## Cu2ZnGeTe2S2 (space group C2), (10-1) surface
r²SCAN+rVV10 results
specific surface energy: 0.6 J m⁻²

## Na2CuF4 (space group P21/c), (11-1) surface
r²SCAN+U+rVV10 results
specific surface energy: 0.5 J m⁻²

## CdSn2As2 (space group R-3m, #166), (0001) surface plane
r²SCAN+rVV10 results
specific surface energy: 0.5 J m⁻²

## AgBi3 (space group Imm2, #44), (0 2 1) surface plane
r²SCAN+D4 results
specific surface energy: 0.4 J m⁻²

## ZrCoCu (space group Imma, #74), (1 2 1) surface plane
r2SCAN meta-GGA results
specific surface energy: 2.0 J m⁻²

## Sr8InAl11O24Se2 (space group P-4), (110) surface
r2SCAN meta-GGA results
remark: may be polar
specific surface energy: 1.3 J m⁻²

## B2 scandium antimonide, (1 0 0) surface plane
r²SCAN+rVV10 results
remark: perhaps lowered by a distortion
specific surface energy: 0.5 J m⁻²

## CdTi2O5 (space group Cmcm, #63), (1 1 0) surface plane
r2SCAN meta-GGA results
specific surface energy: 0.8 J m⁻²